Computed values

SrMgGe (space group Pnma, orthorhombic), point defect Sb_Ge, 1 out of 8 | MACE-MPA-0 (machine-learned potential) | substitution energy: -0.62 eV
ZrPdSn (space group P63/mmc, hexagonal) | SevenNet-0 (machine-learned potential) | bulk modulus B: 127 GPa
LaCo2BP (space group I4mm, tetragonal), neutral point defect P_B, 25-atom supercell, referenced to the pure elements | WC (remark: doubtful: it includes the strain energy of another functional's geometry) | formation enthalpy: -1.23 eV
ScGe3 (space group Cmcm, orthorhombic) | LDA | density of states within about 0.4 eV of the Fermi energy: 0.353 states/eV per atom
Y2Ni2Se (space group R-3m, rhombohedral) | HISS | magnetic moment: 0.12 Bohr magnetons per atom
Ti3MoRh (space group Cmcm, orthorhombic), (001) surface, t_film = 4.4 Å | vdW-DF-C09 (remark: doubtful: it includes the strain energy of another functional's geometry) | surface energy per unit area: 2.58 J m-2
V4WRu (space group P4/mmm, tetragonal) | PET-OMat-S (machine-learned potential) | elastic tensor component C44: 67.03 GPa | polycrystalline Poisson's ratio ν (Hill average): 0.332 | longitudinal acoustic velocity (polycrystalline average): 5.794 km/s | polycrystalline transverse sound velocity: 2.903 km/s | θ_D from elastic constants: 403.8 K
CuHfNS (space group R-3m, rhombohedral) | DD-PBE0 | theoretical largest E_g near the Fermi energy: 1.589 eV | theoretical highest occupied to lowest unoccupied eigenvalue gap: 1.589 eV
Sc4FeCo3 (space group I4/mmm), Rh substituting for Co (site 1 of 2), 1 in 12 | SevenNet-0 (machine-learned potential) | substitution energy: -1.34 eV
ScRu2CoGa4 (space group R-3m, rhombohedral), point defect Fe_Co, 1 out of 4 | PET-OMat-S (machine-learned potential) | substitution energy: 0.46 eV
Co4PdAl5 (space group P4/mmm), (101) surface, 5.5 Å film | PBEsol | density of states within about 0.2 eV of the Fermi energy: 0.787 states/eV per atom | spin polarisation near the Fermi level: -37.99 % | maximum spin magnetic moment on a single atom: 1.363 Bohr magnetons
Ni3AuZn2 (space group P4/mmm, tetragonal) | optPBE-vdW | density of states within about 0.2 eV of the Fermi energy: 0.442 states/eV per atom